{"formula": "Bi2SnCa4", "sg": "C2/m, #12", "xc": "r2SCAN+rVV10", "interband ε2 (0.5 eV)": 92, "interband ε2 (0.75 eV)": 35, "interband ε2 (1 eV)": 10, "interband ε2 (1.25 eV)": 5.2, "interband ε2 (1.5 eV)": 4.5, "interband ε2 (2 eV)": 8.8}
{"formula": "TiHf5C6", "sg": "C2/m, #12", "xc": "r2SCAN", "interband ε2 (3 eV)": 11, "interband ε2 (5 eV)": 8.4}
{"formula": "LaNi4Ga", "sg": "Cmmm", "xc": "r2SCAN", "interband ε2 (3 eV)": 11, "interband ε2 (5 eV)": 7.0}
{"formula": "InZn2Sc", "sg": "Ama2, #40", "xc": "r2SCAN", "interband ε2 (0.5 eV)": 41, "interband ε2 (0.75 eV)": 42, "interband ε2 (1 eV)": 41, "interband ε2 (1.25 eV)": 34, "interband ε2 (1.5 eV)": 29, "interband ε2 (2 eV)": 20}
{"formula": "Zn2Ni2Nb", "sg": "Cmmm, #65", "xc": "r2SCAN", "interband ε2 (3 eV)": 16, "interband ε2 (5 eV)": 8.4}
{"formula": "Pb3CdCa5", "sg": "P6_3/mcm, #193", "xc": "r2SCAN", "interband ε2 (0.5 eV)": 42, "interband ε2 (0.75 eV)": 15, "interband ε2 (1 eV)": 13, "interband ε2 (1.25 eV)": 18, "interband ε2 (1.5 eV)": 24, "interband ε2 (2 eV)": 16}
{"formula": "Tl8RhLa2", "sg": "P4/mmm, #123", "xc": "r2SCAN", "interband ε2 (3 eV)": 10, "interband ε2 (5 eV)": 5.6}
{"formula": "RhMoTi2", "sg": "P4/mmm, #123", "xc": "r2SCAN", "interband ε2 (0.5 eV)": 73, "interband ε2 (0.75 eV)": 48, "interband ε2 (1 eV)": 43, "interband ε2 (1.25 eV)": 41, "interband ε2 (1.5 eV)": 33, "interband ε2 (2 eV)": 36}
{"formula": "Fe5Ta", "sg": "F-43m, #216", "xc": "r2SCAN", "interband ε2 (0.5 eV)": 34, "interband ε2 (0.75 eV)": 53, "interband ε2 (1 eV)": 47, "interband ε2 (1.25 eV)": 33, "interband ε2 (1.5 eV)": 35, "interband ε2 (2 eV)": 31}
{"formula": "Zn6PtRhSr2", "sg": "Fm-3m, #225", "xc": "r2SCAN", "interband ε2 (0.5 eV)": 4.4, "interband ε2 (0.75 eV)": 3.3, "interband ε2 (1 eV)": 5.7, "interband ε2 (1.25 eV)": 7.1, "interband ε2 (1.5 eV)": 8.5, "interband ε2 (2 eV)": 8.8}
{"formula": "GaPd12Y4", "sg": "Im-3m, #229", "xc": "r2SCAN", "interband ε2 (3 eV)": 14, "interband ε2 (5 eV)": 7.2}
{"formula": "MoNb", "sg": "P4/nmm, #129", "xc": "r2SCAN", "interband ε2 (0.5 eV)": 44, "interband ε2 (0.75 eV)": 39, "interband ε2 (1 eV)": 32, "interband ε2 (1.25 eV)": 28, "interband ε2 (1.5 eV)": 30, "interband ε2 (2 eV)": 26}